First-principles data

Crystal & Space group & System & Method & T_N^MF (total-energy mapping) [K] & Curie-Weiss temperature from energy mapping [K] & Magnon bandwidth from energy mapping [meV] \\
\hline
trigonal Fe₂La₃NaO₉ & P3c1 & transition: Néel & r2SCAN+U fit to orders & 752 & 668 & 247 \\